| Compound | Symmetry | Case | Theory | Remark | Result |
|---|---|---|---|---|---|
| the reaction cyclo[C(CH)CCHCHCH]* → cyclo[C(C)CCHCHCH]* + H* on Al/Sc-terminated Al3Sc(111) | - | - | RPBE//rev-vdW-DF2 | - | E$_{TS}$ − E$_{IS}$, with the adsorbed reactant as initial state 1.36 eV |
| diamond cubic Si | Fd-3m | Se on Si's site next to a vacancy of Si, net spin 1 μB at charge +1 and 2 μB at charge 0 | r2SCAN + one-dimensional multiphonon theory with HSE06 coupling | the spin is unsure; the carrier changes its orbital on the way; from an extrapolated curve; other routes probably dominate; such values missed their lab check badly, and real capture can be far faster | direct non-radiative multiphonon capture cross-section for electrons at 300 K, defect initially in charge state +1 2e-15 cm² |
| cubic metallic rhodium | Fm$\bar{3}$m | isolated 0.76 nm thick (100) slab, 4-atomic-layer slab, ordered O adsorption on the top side at a coverage of 6.9 × 10¹⁴ atoms/cm², conduction along [001] at 300 K | RPBE on rescaled r2SCAN geometries | not checked against measurements | width-normalized ballistic conductance at ΔE$_F$ = -0.2 eV 14.8 G₀/nm; width-normalized ballistic conductance at ΔE$_F$ = -0.1 eV 13.5 G₀/nm; width-normalized ballistic conductance at ΔE$_F$ = +0.1 eV 14.8 G₀/nm; width-normalized ballistic conductance at ΔE$_F$ = +0.2 eV 13.2 G₀/nm |
| diffusion of the W self-interstitial in bulk tetragonal WSi2 | - | - | RPBE | the same calculation in r2SCAN missed its lab check; a path might leave an antisite behind | energy barrier for migration 1.54 eV |
| amorphous InGaZnO4 (cooled at 270 K/ps) | - | O atom (bonded to 2 Ga and 1 Zn; 2.21 Å from the defect) at interstitial H (charge +1; as a hydroxyl; nearest metals Zn at 2.5 Å, Zn at 2.5 Å, In at 2.7 Å, Ga at 3.0 Å and Ga at 3.0 Å) | LAK on r2SCAN geometries | such values missed their lab check; a learned potential made the glass | ¹⁷O NMR quadrupolar coupling parameter C_Q -3.65 MHz |
| cubic carbon | Fd$\bar{3}$m | Li$_\text{i}$ | r2SCAN | a lower state may be missing | number of unpaired electrons (q = +1) 0.0; number of unpaired electrons (q = 0) 1; Li local moment for q = 0 (PAW sphere) 0.01 μ_B |
| bare Cu(111) | - | reaction [C6H13S]* + HfCl4 → Cl* + [C6H13S]HfCl3 at a full inhibitor layer of hexanethiol (bound by HexSH → C6H13S* + ½ H2; 6.1 per nm²), less one molecule per cell,, 1.48 nm² cell | r2SCAN+rVV10 | not checked against measurements | ΔE$_{rxn}$ (separated reactants → separated products) 1.15 eV |
| gas-phase dissociative electron attachment e⁻ + Ti(C5Me5)(OMe)3 → Ti(C5Me5)(OMe)2 + OCH3⁻ | - | - | r2SCAN-D4//ωB97X-D3(BJ) | not checked against measurements | thermodynamic threshold (T = 0 K) 2.34 eV |